DFT results

HSE06 gives an oxygen-on-nitrogen substitution (site 3 of 4) in trigonal Ta3W3C2N4 (P3m1) (1 out of 16) (remark: doubtful: the cell isn't fully relaxed) a ΔE_sub of 0.45 eV. r2SCAN+rVV10 predicts that a lead-on-aluminum substitution in L21 TiCo2Al (1 out of 8) has a ΔE_sub of 2.35 eV. rVV10 predicts that Si substituting for Sn in SnSe5 (C2/m) (1 in 6) has a ΔE_sub of 0.29 eV. PBEsol gives a beryllium-on-indium substitution in rhombohedral AgInSe2 (R-3m) (1 out of 7) a ΔE_sub of 0.70 eV. PBEsol gives a copper-on-silver substitution in tetragonal Y4AgIn (P4/mmm) (1 out of 4) a ΔE_sub of 0.32 eV. r2SCAN-L gives Hf substituting for Ta (site 3 of 4) in Ta4V2C3 (P3m1) (1 in 16) (remark: doubtful: it includes the strain energy of another functional's geometry) a ΔE_sub of 0.01 eV. HSE06 predicts that a zinc-on-nickel substitution (site 7 of 7) in monoclinic IrNi7GeSi7 (Pm) (1 out of 14) has a ΔE_sub of 2.01 eV. MACE-MPA-0 (machine-learned potential) predicts that Ru substituting for Rh (site 2 of 2) in HfNbRh6 (P-6m2) (1 in 18) has a ΔE_sub of 0.58 eV.